DFT results

Calculations on the (10-10) surface plane of hexagonal GaN2Zr4 (P63/mmc, hexagonal) with r²SCAN yield a surface formation energy of 1.71 J m-2.

With r2SCAN+rVV10, we obtain for orthorhombic B6Ti5 (Cmmm, orthorhombic) (spin-restricted) a ΔHf of -0.97 eV per atom.

Calculations on the (101) surface plane of orthorhombic IrLuSi (Pnma, orthorhombic) with RPBE yield a RPBE ΔE_ads(*O) of -1.911 eV.

Calculations on an isolated Cu solute atom in trigonal CNTi6 (P-31c, trigonal) with r²SCAN yield a copper heat of solution of 1.43 eV, a solution enthalpy ΔH_sol of Cu at the solid solubility limit of 1.78 eV, a relaxation volume of the Cu solute of 9.4 Å^3 and a ΔH_sol(saturation) − ΔH_sol(elemental reference) of 0.35 eV.